CaCrF6 (R-3m), on the lattice of SrCrF6
functional: DFT-r2SCAN
mean nearest-neighbour distance: 1.938 Å
mean distance between the calcium site and the 12 closest atoms: 2.686 Å

trigonal SnZrPtSe6 (P312), on the lattice of HfZrSnSe6
functional: r2SCAN+rVV10
mean nearest-neighbour distance: 2.582 Å
mean distance between the platinum site and the 6 closest atoms: 2.542 Å

rhombohedral Sn2NiPd3Sb6 (R-3), on the lattice of Pd3AuSn2Sb6
functional: DFT-r2SCAN
mean nearest-neighbour distance: 2.675 Å
mean distance between the nickel site and the 6 closest atoms: 2.642 Å

InNbS3 (P21/m), on the lattice of AuNbS3
functional: r2SCAN+D3(BJ)
mean nearest-neighbour distance: 2.526 Å
mean distance between the indium site and the 2 closest atoms: 2.665 Å

tetragonal Ni3PtFe2Re4 (P4mm), on the lattice of Mn4Fe2PtNi3
functional: DFT-PBEsol
mean nearest-neighbour distance: 2.441 Å
d_avg (Re site to first-shell neighbours): 2.591 Å

T′-CuLa2O4, +3.6% shear strain between [100] and [001]
functional: DFT-r2SCAN
mean nearest-neighbour distance: 2.203 Å
shortest O–X distance (X in the first shell): 1.996 Å
d_max from O to its first coordination shell: 2.383 Å

pyrochlore Zr2Y2O7, +3.6% uniaxial strain along [001], other dimensions held
functional: DFT-HSE06
mean nearest-neighbour distance: 2.147 Å
shortest Y–X distance (X in the first shell): 2.294 Å
d_max from Y to its first coordination shell: 2.545 Å

monoclinic V3TiO8 (Pm), +3.6% shear strain between [100] and [010]
functional: DFT-r2SCAN
mean nearest-neighbour distance: 1.774 Å
shortest V–X distance (X in the first shell): 1.681 Å
d_max from V to its first coordination shell: 1.942 Å

SrAsP2 (P-1), on the lattice of BaAsP2
functional: DFT-HSE06
mean nearest-neighbour distance: 2.489 Å
mean distance between the strontium site and the 10 closest atoms: 3.443 Å

monoclinic Ca3BaGe4O12 (Pm), -3.6% biaxial strain in the (100) plane, other dimensions held
functional: DFT-PBEsol
mean nearest-neighbour distance: 1.959 Å
shortest Ca–X distance (X in the first shell): 2.306 Å
d_max from Ca to its first coordination shell: 2.614 Å

cubic FeScSrBaO6 (F-43m), on the lattice of BaSrScTiO6
functional: DFT-r2SCAN
mean nearest-neighbour distance: 2.118 Å
mean distance between the iron site and the 6 closest atoms: 1.901 Å

orthorhombic AlCo3Rh3Ta (Amm2), +1.5% shear strain between [001] and [010]
functional: DFT-r2SCAN
mean nearest-neighbour distance: 2.551 Å
shortest Al–X distance (X in the first shell): 2.549 Å
d_max from Al to its first coordination shell: 2.759 Å